Computed values

hexagonal AlMnS7Y3 (space group P63) | HSE06 | calculated least direct gap: 2.97 eV